{"compound": "lithium gallium aluminum telluride (Li2GaAlTe4)", "space_group": "I-4", "system": "neutral Al vacancy (V_Al), 32-site supercell, all Δμ = 0 relative to the elemental phases", "method": "DFT-PBE", "formation energy E_f [eV]": 3.12}
{"compound": "magnesium zinc oxide (MgZnO2)", "space_group": "P3m1", "system": "neutral Zn vacancy (V_Zn), 36-site supercell, all Δμ = 0 relative to the elemental phases", "method": "DFT (LDA)", "remark": "doubtful: it includes the strain energy of another functional's geometry", "formation energy E_f [eV]": 6.40}
{"compound": "tin telluride (SnTe)", "space_group": "R-3m", "system": "neutral Sn vacancy (V_Sn), +0.75% biaxial (0001) strain, 32-atom supercell, Te-rich conditions", "method": "DFT-r2SCAN", "remark": "doubtful: it includes the strain energy of another functional's geometry", "formation energy E_f [eV]": 0.00}
{"compound": "hexagonal SnNi3", "system": "neutral Ni vacancy (V_Ni), tin-rich, 24 atoms/cell", "method": "SevenNet-l3i5 (machine-learned potential)", "formation energy E_f [eV]": 0.44}